First-principles data

formula  functional  remark  Ed (hopping, easiest direction) [eV]  Ea for exchange with a surface atom [eV]
Cu adatom (single) on Cu(100), top layer Cu_3Mn in composition  r2SCAN+rVV10  not checked against measurements; the added element's arrangement is assumed  0.629  0.955